Calculated properties

Au1 Ge3 Y3 (C2/m, no. 12) by r2SCAN meta-GGA => average net Bader charge per Y atom 1.60 e, average net Bader charge per Au atom -1.23 e, average net Bader charge per Ge atom -1.19 e
SrAgF4 (C2/m) by r2SCAN meta-GGA => average net Bader charge per Ag atom 1.25 e, average net Bader charge per Sr atom 1.73 e, average net Bader charge per F atom -0.75 e
O11 Pb2 Se2 V2 (P-1, no. 2) by r2SCAN meta-GGA => average net Bader charge per Pb atom 1.54 e, average net Bader charge per V atom 2.29 e, average net Bader charge per Se atom 2.09 e, average net Bader charge per O atom -1.08 e
SrLaZn3 (Cmcm) by r2SCAN meta-GGA => average net Bader charge per Sr atom 1.35 e, average net Bader charge per La atom 1.08 e, average net Bader charge per Zn atom -0.81 e
Mo3 N1 Zn3 (Fd-3m, no. 227) by r2SCAN meta-GGA => average net Bader charge per Mo atom 0.67 e, average net Bader charge per Zn atom -0.16 e, average net Bader charge per N atom -1.54 e
Ca8P5Br (I-4) by r2SCAN meta-GGA => average net Bader charge per Ca atom 1.41 e, average net Bader charge per P atom -2.07 e, average net Bader charge per Br atom -0.92 e
Ga6 Hf1 Ni6 (Immm, no. 71) by r2SCAN meta-GGA => average net Bader charge per Hf atom 1.64 e, average net Bader charge per Ni atom -0.38 e, average net Bader charge per Ga atom 0.10 e
C13H17N3OS (P-1, no. 2) by r2SCAN+rVV10 => average net Bader charge per C atom 0.29 e, average net Bader charge per H atom 0.04 e, average net Bader charge per O atom -1.12 e, average net Bader charge per N atom -1.21 e, average net Bader charge per S atom 0.18 e